In2O3 (amorphous), O atom (bonded to 4 In; 3.38 Å from the defect) at an O vacancy with one H 2.5 Å away (charge -1; as H on metal; the missing O was bonded to 3 In; the metals nearest to the vacant site are In at 1.7 Å, In at 2.0 Å, In at 2.5 Å, In at 3.3 Å and In at 4.0 Å)
functional: LAK on r2SCAN geometries
remark: such values missed their lab check; a learned potential made the glass; it may ionize in a larger cell; metals trap two of the electrons, and in HSE06 such forms are almost never as stable as charge +1
quadrupole coupling C_Q of ¹⁷O: 2.19 MHz

amorphous mixed oxide of indium, gallium and zinc in the atomic proportions 2:1:3, O atom (bonded to 1 In and 2 Zn; 2.86 Å from the defect) at an O vacancy (charge 0; the missing O was bonded to 1 In, 1 Ga and 2 Zn; nearest metals Zn at 1.6 Å, Zn at 1.6 Å, In at 2.0 Å, Ga at 2.3 Å and Zn at 3.3 Å)
functional: r2SCAN
remark: such values missed their lab check; a learned potential made the glass
quadrupole coupling C_Q of ¹⁷O: 4.19 MHz
field-gradient asymmetry η: 0.15

amorphous ternary oxide containing gallium and zinc in a mole ratio of 5 to 1, O atom (bonded to 2 Ga and 1 Zn; 3.69 Å from the defect) at interstitial H (charge -1; as a hydroxyl; nearest metals Ga at 2.3 Å, Ga at 2.5 Å, Ga at 2.6 Å, Zn at 2.7 Å and Ga at 2.9 Å)
functional: HSE06 on r2SCAN geometries
remark: such values missed their lab check; a learned potential made the glass; metals trap two of the electrons
quadrupole coupling C_Q of ¹⁷O: 5.77 MHz

amorphous In-Ga-Zn oxide (In:Ga:Zn = 2:1:2), O atom (bonded to 2 In, 1 Ga and 1 Zn at 2.06 to 2.17 Å), defect-free, quenched sample 7
functional: HSE06 on r2SCAN geometries
remark: such values missed their lab check; a learned potential made the glass
quadrupole coupling C_Q of ¹⁷O: -3.16 MHz

amorphous In-Ga oxide (In:Ga = 1:1), O atom (bonded to 1 In and 2 Ga; 2.54 Å from the defect) at an O vacancy (charge 0; the missing O was bonded to 3 In and 1 Ga; nearest metals In at 1.7 Å, In at 2.0 Å, In at 2.4 Å, Ga at 2.4 Å and Ga at 3.4 Å)
functional: LAK on r2SCAN geometries
remark: such values missed their lab check; a learned potential made the glass
quadrupole coupling C_Q of ¹⁷O: 5.87 MHz

amorphous In-Ga-Zn oxide (In:Ga:Zn = 3:2:1), O atom (bonded to 1 In and 2 Ga; 3.78 Å from the defect) at an O vacancy (charge 0; the missing O was bonded to 1 In, 1 Ga and 1 Zn; nearest metals Zn at 1.6 Å, Ga at 1.6 Å, In at 2.2 Å, Ga at 3.2 Å and Ga at 3.7 Å)
functional: r2SCAN
remark: such values missed their lab check; a learned potential made the glass
quadrupole coupling C_Q of ¹⁷O: 5.32 MHz
field-gradient asymmetry η: 0.38

amorphous InGaZnO4 of low density (5.24 g/cm³), O atom (bonded to 2 Ga and 1 Zn; to 1 In, 2 Ga and 1 Zn without the defect; 2.51 Å from the defect) at an O vacancy with one H 2.5 Å away (charge -1; as H on metal; the missing O was bonded to 1 In and 2 Zn; the metals nearest to the vacant site are Zn at 1.2 Å, In at 1.9 Å, Zn at 2.8 Å, Ga at 3.1 Å and Ga at 3.4 Å)
functional: LAK on r2SCAN geometries
remark: such values missed their lab check; a learned potential made the glass; metals trap two of the electrons, and in HSE06 such forms are almost never as stable as charge +1
quadrupole coupling C_Q of ¹⁷O: 3.76 MHz

amorphous In-Ga-Zn oxide (In:Ga:Zn = 3:1:1), O atom (bonded to 3 In and 1 Ga; to 2 In and 1 Ga without the defect; 2.67 Å from the defect) at interstitial H (charge +1; as a hydroxyl; nearest metals Ga at 2.4 Å, Zn at 2.4 Å, Zn at 2.7 Å, In at 3.0 Å and In at 3.2 Å)
functional: HSE06 on r2SCAN geometries
remark: such values missed their lab check; a learned potential made the glass
quadrupole coupling C_Q of ¹⁷O: -2.90 MHz

amorphous In-Zn oxide (In:Zn = 1:3), O atom (bonded to 1 In and 3 Zn; 3.88 Å from the defect) at an O vacancy holding one H (charge +1; as H on metal; the missing O was bonded to 1 In and 3 Zn; nearest metals Zn at 1.7 Å, Zn at 2.2 Å, In at 2.2 Å, Zn at 2.5 Å and Zn at 3.2 Å)
functional: r2SCAN
remark: such values missed their lab check; a learned potential made the glass
quadrupole coupling C_Q of ¹⁷O: -2.16 MHz
field-gradient asymmetry η: 0.26

amorphous mixed oxide of indium, gallium and zinc in the atomic proportions 1:3:6, O atom (bonded to 1 In and 3 Zn; 2.84 Å from the defect) at an O vacancy (charge +2; the missing O was bonded to 1 In and 3 Zn; nearest metals Zn at 2.0 Å, Zn at 2.0 Å, In at 2.4 Å, Zn at 2.5 Å and Zn at 2.9 Å)
functional: LAK on r2SCAN geometries
remark: such values missed their lab check; a learned potential made the glass
quadrupole coupling C_Q of ¹⁷O: -3.13 MHz

Ga2O3 (amorphous), O atom (bonded to 3 Ga at 1.85 to 1.90 Å), defect-free, quenched sample 5
functional: HSE06 on r2SCAN geometries
remark: such values missed their lab check; a learned potential made the glass
quadrupole coupling C_Q of ¹⁷O: 6.28 MHz

amorphous ternary oxide containing indium and gallium in a mole ratio of 1 to 5, O atom (bonded to 1 In and 2 Ga; 3.20 Å from the defect) at interstitial H (charge -1; as a hydroxyl; nearest metals Ga at 2.4 Å, In at 2.6 Å, Ga at 2.7 Å, Ga at 2.9 Å and Ga at 2.9 Å)
functional: HSE06 on r2SCAN geometries
remark: such values missed their lab check; a learned potential made the glass; metals trap two of the electrons, and in HSE06 such forms are almost never as stable as charge +1
quadrupole coupling C_Q of ¹⁷O: 5.22 MHz

amorphous mixed oxide of indium, gallium and zinc in the atomic proportions 4:1:1, O atom (bonded to 2 In, 1 Ga and 1 Zn; 3.42 Å from the defect) at interstitial H (charge -1; as a hydroxyl; nearest metals Zn at 2.4 Å, In at 2.5 Å, Zn at 2.7 Å, In at 2.8 Å and In at 3.0 Å)
functional: r2SCAN
remark: such values missed their lab check; a learned potential made the glass; it may ionize in a larger cell; metals trap two of the electrons, and in HSE06 such forms are almost never as stable as charge +1
quadrupole coupling C_Q of ¹⁷O: 2.58 MHz
field-gradient asymmetry η: 0.26

amorphous mixed oxide of indium, gallium and zinc in the atomic proportions 1:4:1, O atom (bonded to 1 In and 2 Ga; 3.28 Å from the defect) at an O vacancy holding one H (charge -1; as H on metal; the missing O was bonded to 2 Ga and 1 Zn; nearest metals Zn at 1.6 Å, Ga at 1.7 Å, Ga at 1.9 Å, Ga at 3.2 Å and Ga at 3.2 Å)
functional: r2SCAN
remark: such values missed their lab check; a learned potential made the glass; metals trap two of the electrons, and in HSE06 such forms are almost never as stable as charge +1
quadrupole coupling C_Q of ¹⁷O: 5.24 MHz
field-gradient asymmetry η: 0.64

amorphous mixed oxide of indium, gallium and zinc in the atomic proportions 2:1:1, O atom (bonded to 2 In and 1 Ga; 2.51 Å from the defect) at an O vacancy holding one H (charge -1; as H on metal; the missing O was bonded to 1 In, 1 Ga and 1 Zn; nearest metals Ga at 1.5 Å, In at 1.9 Å, Zn at 2.4 Å, Ga at 3.4 Å and Ga at 3.6 Å)
functional: r2SCAN
remark: such values missed their lab check; a learned potential made the glass; it may ionize in a larger cell; metals trap two of the electrons, and in HSE06 such forms are almost never as stable as charge +1
quadrupole coupling C_Q of ¹⁷O: 2.54 MHz
field-gradient asymmetry η: 0.64

amorphous In-Ga-Zn oxide (In:Ga:Zn = 2:3:1), O atom (bonded to 1 In and 2 Ga; 3.53 Å from the defect) at interstitial H (charge -1; as H on metal; nearest metals In at 1.8 Å, In at 2.1 Å, Ga at 2.7 Å, Ga at 2.8 Å and In at 3.2 Å)
functional: HSE06 on r2SCAN geometries
remark: such values missed their lab check; a learned potential made the glass; the structure isn't a minimum in HSE06; usually not the lowest form at this charge; includes a lasting rearrangement of the glass
quadrupole coupling C_Q of ¹⁷O: 6.20 MHz

amorphous In-Ga-Zn oxide (In:Ga:Zn = 3:1:2), O atom (bonded to 1 In, 1 Ga and 2 Zn; to 1 In and 3 Zn without the defect; 2.79 Å from the defect) at interstitial H (charge +1; as a hydroxyl; nearest metals Ga at 2.3 Å, In at 2.7 Å, In at 2.7 Å, In at 2.9 Å and In at 2.9 Å)
functional: HSE06 on r2SCAN geometries
remark: such values missed their lab check; a learned potential made the glass; includes a lasting rearrangement of the glass; the sign means little, as η is near 1
quadrupole coupling C_Q of ¹⁷O: -3.26 MHz

amorphous ternary oxide containing indium and gallium in a mole ratio of 2 to 1, O atom (bonded to 2 In and 1 Ga; 2.90 Å from the defect) at an O vacancy holding one H (charge +1; as H on metal; the missing O was bonded to 2 In and 1 Ga; nearest metals Ga at 1.9 Å, In at 2.1 Å, In at 2.7 Å, In at 3.3 Å and In at 3.5 Å)
functional: r2SCAN
remark: such values missed their lab check; a learned potential made the glass
quadrupole coupling C_Q of ¹⁷O: 4.68 MHz
field-gradient asymmetry η: 0.62

amorphous mixed oxide of indium, gallium and zinc in the atomic proportions 1:1:2, O atom (bonded to 2 In and 2 Zn; 2.65 Å from the defect) at interstitial H (charge +1; as a hydroxyl; nearest metals Ga at 2.5 Å, Zn at 2.6 Å, Ga at 2.7 Å, In at 2.7 Å and In at 2.8 Å)
functional: HSE06 on r2SCAN geometries
remark: such values missed their lab check; a learned potential made the glass; includes a lasting rearrangement of the glass
quadrupole coupling C_Q of ¹⁷O: 1.83 MHz

amorphous mixed oxide of indium, gallium and zinc in the atomic proportions 1:1:4, O atom (bonded to 1 In and 3 Zn at 1.99 to 2.21 Å), defect-free, quenched sample 6
functional: HSE06 on r2SCAN geometries
remark: such values missed their lab check; a learned potential made the glass
quadrupole coupling C_Q of ¹⁷O: -2.92 MHz

amorphous In-Zn oxide (In:Zn = 2:1), O atom (bonded to 2 In and 1 Zn at 1.93 to 2.22 Å), defect-free, quenched sample 4
functional: HSE06 on r2SCAN geometries
remark: such values missed their lab check; a learned potential made the glass
quadrupole coupling C_Q of ¹⁷O: 4.24 MHz

amorphous mixed oxide of indium, gallium and zinc in the atomic proportions 10:1:1, O atom (bonded to 3 In and 1 Zn; 3.27 Å from the defect) at an O vacancy holding two H (charge +2; as one H on metal and a hydroxyl; the missing O was bonded to 2 Ga and 1 Zn; nearest metals Ga at 1.8 Å, Zn at 1.9 Å, Ga at 2.8 Å, Ga at 3.2 Å and In at 3.5 Å)
functional: HSE06 on r2SCAN geometries
remark: such values missed their lab check; a learned potential made the glass
quadrupole coupling C_Q of ¹⁷O: 1.76 MHz

amorphous Ga-Zn oxide (Ga:Zn = 1:5), O atom (bonded to 1 Ga and 3 Zn; 2.83 Å from the defect) at an O vacancy (charge +2; the missing O was bonded to 4 Zn; nearest metals Zn at 2.0 Å, Zn at 2.2 Å, Zn at 2.6 Å, Zn at 2.9 Å and Zn at 3.3 Å)
functional: HSE06 on r2SCAN geometries
remark: such values missed their lab check; a learned potential made the glass
quadrupole coupling C_Q of ¹⁷O: -2.28 MHz

amorphous Ga-Zn oxide (Ga:Zn = 2:1), O atom (bonded to 2 Ga and 1 Zn; 2.94 Å from the defect) at an O vacancy (charge +2; the missing O was bonded to 2 Ga and 2 Zn; nearest metals Ga at 2.2 Å, Zn at 2.4 Å, Ga at 2.4 Å, Zn at 2.7 Å and Zn at 2.8 Å)
functional: LAK on r2SCAN geometries
remark: such values missed their lab check; a learned potential made the glass
quadrupole coupling C_Q of ¹⁷O: -5.31 MHz

amorphous ternary oxide containing indium and gallium in a mole ratio of 3 to 1, O atom (bonded to 4 In; 3.73 Å from the defect) at interstitial H (charge -1; as a hydroxyl; nearest metals Ga at 2.3 Å, In at 2.7 Å, In at 2.8 Å, In at 2.9 Å and In at 3.1 Å)
functional: LAK on r2SCAN geometries
remark: such values missed their lab check; a learned potential made the glass; metals trap two of the electrons, and in HSE06 such forms are almost never as stable as charge +1; includes a lasting rearrangement of the glass
quadrupole coupling C_Q of ¹⁷O: 1.35 MHz

amorphous mixed oxide of indium, gallium and zinc in the atomic proportions 1:3:2, O atom (bonded to 2 Ga and 1 Zn; 3.92 Å from the defect) at interstitial H (charge -1; as H on metal; nearest metals Zn at 1.7 Å, Zn at 1.7 Å, Ga at 2.6 Å, Ga at 3.0 Å and Zn at 3.6 Å)
functional: LAK on r2SCAN geometries
remark: such values missed their lab check; a learned potential made the glass; usually not the lowest form at this charge
quadrupole coupling C_Q of ¹⁷O: 5.15 MHz

amorphous ternary oxide containing indium and zinc in a mole ratio of 5 to 1, O atom (bonded to 2 In and 2 Zn; to 1 In and 2 Zn without the defect; 2.77 Å from the defect) at interstitial H (charge -1; as H on metal; nearest metals In at 1.9 Å, In at 2.0 Å, Zn at 2.7 Å, In at 2.9 Å and In at 3.5 Å)
functional: LAK on r2SCAN geometries
remark: such values missed their lab check; a learned potential made the glass; usually not the lowest form at this charge; includes a lasting rearrangement of the glass
quadrupole coupling C_Q of ¹⁷O: -1.29 MHz

amorphous ternary oxide containing indium and gallium in a mole ratio of 1 to 2, O atom (neighbours Ga at 1.82 Å (which has 4 O), Ga at 1.96 Å (3 O), In at 2.10 Å (5 O); 2.35 Å from the defect) at an O vacancy (charge 0; the missing O was bonded to 1 In and 2 Ga; nearest metals Ga at 1.5 Å, In at 1.9 Å, Ga at 2.4 Å, In at 3.2 Å and Ga at 3.6 Å)
functional: HSE06 on r2SCAN geometries
remark: such values missed their lab check; a learned potential made the glass
quadrupole coupling C_Q of ¹⁷O: 4.97 MHz
field-gradient asymmetry η: 0.28

amorphous mixed oxide of indium, gallium and zinc in the atomic proportions 5:1:6, O atom (bonded to 2 In and 1 Zn; to 2 In and 2 Zn without the defect; 2.82 Å from the defect) at an O vacancy (charge +2; the missing O was bonded to 1 In and 2 Zn; nearest metals In at 2.2 Å, Zn at 2.7 Å, Zn at 2.8 Å, Zn at 2.8 Å and Zn at 3.0 Å)
functional: r2SCAN
remark: such values missed their lab check; a learned potential made the glass; includes a lasting rearrangement of the glass; the sign means little, as η is near 1
quadrupole coupling C_Q of ¹⁷O: -4.27 MHz
field-gradient asymmetry η: 0.95

amorphous ternary oxide containing indium and zinc in a mole ratio of 1 to 2, O atom (neighbours Zn at 1.99 Å (which has 4 O), Zn at 2.02 Å (3 O), In at 2.08 Å (4 O), Zn at 2.20 Å (4 O); 2.52 Å from the defect) at an O vacancy holding one H (charge +1; as H on metal; the missing O was bonded to 1 In and 3 Zn; nearest metals Zn at 1.7 Å, In at 1.9 Å, Zn at 2.2 Å, Zn at 2.7 Å and In at 3.3 Å)
functional: r2SCAN
remark: such values missed their lab check; a learned potential made the glass
quadrupole coupling C_Q of ¹⁷O: -2.09 MHz
field-gradient asymmetry η: 0.68

amorphous ternary oxide containing indium and zinc in a mole ratio of 1 to 1, O atom (bonded to 2 In and 1 Zn; 1.53 Å from the defect) at interstitial H (charge +1; as a hydroxyl; nearest metals In at 2.6 Å, Zn at 2.6 Å, In at 2.6 Å, In at 2.7 Å and In at 3.2 Å)
functional: HSE06 on r2SCAN geometries
remark: such values missed their lab check; a learned potential made the glass
quadrupole coupling C_Q of ¹⁷O: 2.99 MHz